Calculated properties

We ran DFT-r2SCAN on the point defect Sn$_{\mathrm{Sb}}$ in ordered TiP$_{0.5}$Sb$_{0.5}$ (No. 194) (1 in 8) and found that its a-axis length is 3.631 Å, its c-axis lattice parameter is 12.63 Å, its average nearest-neighbor distance at the 6-coordinate dopant site is 2.841 Å and its ΔV/V (per-atom volumes) is 0.084 %.